Calculated properties

CsKAgF5 in Pmmm, #47, 1 + 1 superlattice | LDA | theoretical E_gap: 0.0 eV
OsAl2 in Pnma, #62 | HSE06 | heat of formation: -0.6 eV per atom